{"formula": "Hf2Rh6C", "sg": "Fm-3m", "xc": "PBEsol", "density of states within about 0.4 eV of the Fermi level [states/eV per atom]": 0.523}
{"formula": "Nb5Te4", "sg": "I4/m", "case": "Re substituting for Nb (12-fold site), 1 in 25", "xc": "r2SCAN+D3(BJ)-ATM", "substitution energy [eV]": 0.45}
{"formula": "tetragonal WCoPt2 intermetallic", "sg": "I4/mmm", "case": "(1 0 0) facet, 7.5 Å thick film", "xc": "PBEsol", "computed band gap [eV]": 0.00}
{"formula": "(0 0 1)-oriented scheelite-type europium(II) molybdate surface", "case": "5.8 Å thick film", "xc": "r2SCAN", "electron affinity [eV]": 3.43}